Q: What does PET-MAD-S 1.6 (machine-learned potential) give for α-Li2O ((111) biaxial strain, ε = +2%)?
A: The strain energy is 4.041 meV per atom and the average in-plane normal stress (+ tensile, − compressive) is 3.941 GPa.